Computed values

triclinic Al5InWO12 (#1), under biaxial strain of +1% in the (001) plane, other dimensions fixed; PET-OMat-S (machine-learned potential); elastic strain energy 2.806 meV/atom; ⟨σ∥⟩ (tension positive) 4.397 GPa
tetragonal ordered W0.875Mo0.125 (#115), -1% uniaxial strain parallel to [110]; DFT (PBEsol); elastic strain energy 1.665 meV/atom; uniaxial stress (tension positive) -3.241 GPa
α-quartz SiO2 (P3121), +3% biaxial strain in the (11-20) plane, other dimensions held; PET-OMat-S (machine-learned potential); elastic strain energy 7.786 meV/atom; ⟨σ∥⟩ (tension positive) 3.230 GPa
monoclinic Na4SnO3 (#9), (100) biaxial strain, ε = -2.4%; MACE-MPA-0+D3(BJ) (machine-learned potential); elastic strain energy 4.603 meV/atom; ⟨σ∥⟩ (tension positive) -1.948 GPa
GeSi3C (R3m), +3.6% biaxial strain in the (0001) plane; MACE-MPA-0 (machine-learned potential); elastic strain energy 20.36 meV/atom; ⟨σ∥⟩ (tension positive) 5.229 GPa
tetragonal Cd4SnSiO8 (#82), +1.5% axial strain along [001] at fixed cross-section; DFT (PBEsol); elastic strain energy -0.083 meV/atom; uniaxial stress (tension positive) 1.316 GPa
Bi2Sb2Se3Te3 (Pm), +3% shear strain between [100] and [010]; PBE+D3(BJ); elastic strain energy 2.498 meV/atom; stress in shear 0.896 GPa
monoclinic SrAl4O7 (#15), -2.4% uniaxial strain parallel to [100]; CHGNet 0.3.0 (machine-learned potential); elastic strain energy 2.361 meV/atom; uniaxial stress (tension positive) -2.332 GPa
hexagonal ZrCuPb (#194), (0001) biaxial strain, ε = +2.4%; PET-OMAD-S (machine-learned potential); elastic strain energy 11.18 meV/atom; ⟨σ∥⟩ (tension positive) 3.639 GPa
trigonal AuCuSn2 (#164), -1.2% uniaxial strain parallel to [0001]; PET-OMAD-S (machine-learned potential); elastic strain energy 0.922 meV/atom; uniaxial stress (tension positive) -1.198 GPa
rhombohedral CuPb4Se4S4 (#160), (0001) biaxial strain, ε = +1.2%; PET-MAD-S 1.6 (machine-learned potential); elastic strain energy 1.654 meV/atom; ⟨σ∥⟩ (tension positive) 0.810 GPa
orthorhombic ordered W0.75Mo0.25O3 (#65), +6.75% [001]/[100] shear strain; PET-OMat-S (machine-learned potential); elastic strain energy 14.24 meV/atom; stress in shear 4.647 GPa
tetragonal Pb3Cd3S2Se4 (#99), (110) biaxial strain, ε = +1.6%; PET-OMat-S (machine-learned potential); elastic strain energy 4.264 meV/atom; ⟨σ∥⟩ (tension positive) 1.542 GPa
In3PAsSb (Cm), -1.2% biaxial strain in the (001) plane; DFT (PBE); elastic strain energy 2.233 meV/atom; ⟨σ∥⟩ (tension positive) -0.980 GPa
monoclinic Zr2Nb3C2N3 (#8), +4.5% uniaxial strain parallel to [100]; DFT (PBE) (remark: doubtful: it includes the strain energy of another functional's geometry); elastic strain energy 9.901 meV/atom
Na2PtO2 (Immm), +1.5% uniaxial strain along [001]; DFT (PBE); elastic strain energy 0.828 meV/atom; uniaxial stress (tension positive) 1.390 GPa
CsCl-type TiRu, +3% uniaxial strain parallel to [001]; DFT (r2SCAN) (remark: doubtful); elastic strain energy 13.66 meV/atom
rhombohedral ordered AlP0.5Sb0.5 (#160), (0001) biaxial strain, ε = +1%; MACE-MPA-0 (machine-learned potential); elastic strain energy 1.997 meV/atom; ⟨σ∥⟩ (tension positive) 1.282 GPa
rhombohedral BiIn3O6 (#146), +1% uniaxial strain parallel to [11-20]; DFT (PBE); elastic strain energy 0.591 meV/atom; uniaxial stress (tension positive) 1.449 GPa
CaH4ZnO4, two-dimensional crystal, -0.5% in-plane biaxial strain; rev-vdW-DF2; elastic strain energy 0.224 meV/atom; mean in-plane stress (σxx + σyy)/2 (negative in compression) -0.361 N/m
monoclinic SrNb2C2 (#10), (010) biaxial strain, ε = +1%; SevenNet-l3i5 (machine-learned potential); elastic strain energy 2.570 meV/atom; ⟨σ∥⟩ (tension positive) 2.259 GPa
2H-WSe2 (P63/mmc), -0.8% biaxial strain in the (0001) plane; PET-OMAD-S+D3(BJ) (machine-learned potential); elastic strain energy 1.983 meV/atom; ⟨σ∥⟩ (tension positive) -2.142 GPa
TaCoAl10 (R-3), -2.4% biaxial strain in the (0001) plane; PET-MAD-S 1.6 (machine-learned potential); elastic strain energy 11.04 meV/atom; ⟨σ∥⟩ (tension positive) -5.297 GPa
hexagonal Laves phase TiFe2, +2% uniaxial strain parallel to [11-20]; EAM (force field); elastic strain energy 3.607 meV/atom; uniaxial stress (tension positive) 4.252 GPa
rhombohedral ordered Ge1.5Si1.5N4 (#146), (0001) biaxial strain, ε = +2.25%; PET-OMat-S (machine-learned potential); elastic strain energy 16.07 meV/atom; ⟨σ∥⟩ (tension positive) 10.45 GPa
monoclinic CoNi3Ge4 (#6), (001) biaxial strain, ε = -1.2%; PET-OMat-S (machine-learned potential); elastic strain energy 2.585 meV/atom; ⟨σ∥⟩ (tension positive) -2.596 GPa
rhombohedral Bi3Sb5 (#160), (0001) biaxial strain, ε = -1.5%; DFT (PBEsol); elastic strain energy 4.206 meV/atom; ⟨σ∥⟩ (tension positive) -1.414 GPa
orthorhombic CdZn3Se3Te (#25), +3.6% [010]/[100] shear strain; Stillinger-Weber (force field); elastic strain energy 2.439 meV/atom; stress in shear 0.855 GPa
rhombohedral ordered InP0.5As0.5 (#160), under biaxial strain of +2.4% in the (0001) plane, other dimensions fixed; GFN1-xTB (tight binding); elastic strain energy 12.70 meV/atom; ⟨σ∥⟩ (tension positive) 2.944 GPa
Fe5Co4Ni (Cmmm), +1.6% biaxial strain in the (001) plane; PET-OMat-S (machine-learned potential); elastic strain energy 1.391 meV/atom; ⟨σ∥⟩ (tension positive) 1.245 GPa
BaAg5 (P6/mmm), +1.6% biaxial strain in the (0001) plane; PET-OMat-S (machine-learned potential); elastic strain energy 2.233 meV/atom; ⟨σ∥⟩ (tension positive) 0.916 GPa
calcite-type ScBO3, (0001) biaxial strain, ε = +1.2%; DFT (PBE); elastic strain energy 2.918 meV/atom; ⟨σ∥⟩ (tension positive) 4.013 GPa